formula & system & method & remark & min E$_{seg}$ vs. substitutional solute in bulk Ru (E$_{seg}$ < 0: segregation favored) [eV] \\
\hline
Ti at the coincidence interface of Ru(0001) with O-terminated α-quartz SiO2(0001) & one solute atom per 0.82 nm², matched at 13:4 surface cells, rotated by 13.9°, SiO2 strained by -0.9% and -0.9% & RPBE & not checked against measurements; an idealized interface, with no sites tried inside the SiO2; a lower, rearranged form isn't counted & -2.14 \\
Al at the (21-31) twin boundary in hcp Ru & one solute atom per 0.93 nm² & r²SCAN & this method missed its lab check & -0.59 \\
Si at the coincidence interface between Ru(0001) and β-Si$_{3}$N$_{4}$(0001) & one impurity atom per 1.58 nm², near-coincidence match of 25:3 surface cells, in-plane rotation 30°, misfit accommodated by straining Si$_{3}$N$_{4}$ 2.6% and 2.6% & RPBE & not checked against measurements; an idealized interface, with no sites tried inside the Si3N4 & -1.04 \\
Ti at the coincidence interface of Ru(0001) with N-terminated TiN(111) & one solute atom per 1.01 nm², matched at 16:13 surface cells, rotated by 13.9°, TiN strained by 0.3% and 0.3% & GGA-PBEsol & not checked against measurements; an idealized interface, with no sites tried inside the TiN & -2.30 \\